Calculated properties

Task: estimate the r²SCAN result for WTa5 in C2/m, no. 12.
Answer: total DOS at the Fermi energy calculated with SOC 1.06 per eV per atom and E_coh with spin-orbit coupling 7.56 eV/atom

Q: What does r2SCAN+rVV10 give for TaHfTe4 in P2/m, no. 10?
A: The total DOS at the Fermi energy calculated with SOC is 0.45 per eV per atom.